ωB97M-V//r²SCAN+rVV10 gives HCOOH adsorbed on amorphous SiO2 with 2.1 OSiMe3 and 2.1 OH per nm² (coverage 0.69 per nm², intact) (remark: not checked against measurements; distant slab atoms move, so it may depend on the cell's size; one small patch, and a learned potential made the glass; the surface is metastable, as it has a lower form; at best metastable, as a reacted form is lower in r2SCAN+rVV10) an adsorption energy (negative if bound) of -0.66 eV. rev-vdW-DF2 gives Al(C₂H₅)₂(acac)* decomposition to Al(C₂H₅)₂* and acac* over Al/Rh-terminated RhAl(110) (acac: acetylacetonate) (remark: this method missed its lab check; only an estimate, as no saddle converged) an activation barrier from the adsorbed reactant of 1.13 eV and an energy of the transition state relative to the gas-phase reactant of -0.53 eV. RPBE//rev-vdW-DF2 gives the reaction Sc(Cp)* → Sc(cyclo[CCHCHCHCH])* + H* on Al/Sc-terminated Al3Sc(111) precovered with 13.8 Al per nm² (1.16 nm² cell) an activation barrier from the adsorbed reactant of 1.98 eV and an energy of the transition state less that on the clean surface, both relative to the gas of 0.81 eV. scalar-relativistic r²SCAN gives an isolated pair of neutral Ga and Y atoms (lowest electronic state found) a highest occupied orbital energy (0.7 Å apart) of -3.53 eV, a highest occupied orbital energy (0.8 Å apart) of -3.21 eV, a highest occupied orbital energy (0.9 Å apart) of -3.02 eV, a highest occupied orbital energy (1 Å apart) of -3.79 eV, a highest occupied orbital energy (1.1 Å apart) of -3.78 eV and a highest occupied orbital energy (1.2 Å apart) of -3.74 eV.